DFT results

With ωB97M-V//r²SCAN+rVV10, we obtain for the reaction C7H5O2* + H* → PhCOOH at a full inhibitor layer of benzoic acid (bound by PhCOOH + OH* → C7H5O2* + H2O; 4.5 per nm²) on amorphous Al₂O₃ with 7.2×10¹⁴ OH/cm² (lateral cell area: 1.11 nm²) (remark: r2SCAN+rVV10 missed its lab check on layers' densities and losses; one patch of a glass that a learned potential made; the slab has a lower form) a reaction energy to the adsorbed products of 1.00 eV, a reaction energy to the separated products of 1.69 eV and a gaseous product desorption energy of 0.69 eV.

With r²SCAN+rVV10, we obtain for the reaction C2H3O2* + H2O → AcOH + OH* at a full inhibitor layer of acetic acid (bound by AcOH + OH* → C2H3O2* + H2O; 3.8 per nm²) on amorphous RuO₂ film on Ru(0001) bearing 3.8 OH/nm² (model of the native oxide on Ru) (lateral cell area: 1.57 nm²) (remark: this method missed its lab check on layers' densities and losses; one patch of a glass that a learned potential made; other bonds change too) a reaction energy from the separated reactants to the separated products of 0.96 eV.

Calculations on the reaction Ru(chd)(C6H5)* + H2 → Ru(C6H5)(H2)* + chd (with the co-reactant's H-H bond parted) on Cu2O(100) with 5.6 bridging OH per nm² (a model of copper's native oxide), carrying the product of Ru(C6H6)(chd) → C12H13Ru* + H* (by C-H scission, and then H2O leaves to the gas, taking the surface's OH with it) (1.43 nm² cell) with optB88-vdW//r²SCAN+rVV10 (remark: not checked against measurements; the precursor's own reaction is doubtful) yield a ΔE_rxn (separated reactants → adsorbed products) of 0.44 eV, a reaction energy from the separated reactants to the separated products of 1.25 eV and a gaseous product desorption energy of 0.82 eV.

Calculations on the reaction MoO2Cl2 → MoO2Cl* + Cl* at a full inhibitor layer of aniline (bound by aniline → C6H6N* + H*; 1.7 per nm²), less one molecule per cell, on bare amorphous HfO2 (1.19 nm² cell) with optB88-vdW//r²SCAN+rVV10 (remark: not checked against measurements; one patch of a glass that a learned potential made; the reference layer relaxed to a lower form) yield a ΔE_rxn (separated reactants → adsorbed products) of -2.64 eV.